tetragonal LiYTe2 (I41/amd, No. 141)
functional: WC
elastic constant C13: 12.19 GPa
elastic constant C33: 66.50 GPa
elastic constant C44: 17.15 GPa
Poisson's ratio (Hill average): 0.244
longitudinal speed of sound in a polycrystal: 3.813 km/s
transverse speed of sound in a polycrystal: 2.220 km/s

rhombohedral Cd3Zn4S7 (R3m, No. 160)
functional: DFT (PBEsol)
elastic constant C13: 46.62 GPa
elastic constant C33: 127.9 GPa
elastic constant C44: 20.70 GPa
Poisson's ratio (Hill average): 0.340
longitudinal speed of sound in a polycrystal: 4.732 km/s
transverse speed of sound in a polycrystal: 2.328 km/s

tetragonal AgCuAl2Se4 (I-42m, No. 121)
functional: DFT (PBEsol)
elastic constant C13: 57.89 GPa
elastic constant C33: 87.40 GPa
elastic constant C44: 29.08 GPa
Poisson's ratio (Hill average): 0.352
longitudinal speed of sound in a polycrystal: 4.442 km/s
transverse speed of sound in a polycrystal: 2.120 km/s

rhombohedral BaLaTe2 (R-3m, No. 166)
functional: HSE06 hybrid DFT
elastic constant C13: 34.15 GPa
elastic constant C33: 63.97 GPa
elastic constant C44: 37.01 GPa
Poisson's ratio (Hill average): 0.270
longitudinal speed of sound in a polycrystal: 3.572 km/s
transverse speed of sound in a polycrystal: 2.006 km/s